MoReTe4 (No. 187) by HSEsol => largest spin moment on one atom 0.939 μB